With HSE12s, we obtain for rhombohedral AlCrCl6 (R-3, #148) a magnetic moment of 0.38 μB per atom. With WC, we obtain for A15 GaV3 (on the lattice of V3Al) (remark: doubtful) a magnetic moment of 0.00 μB per atom.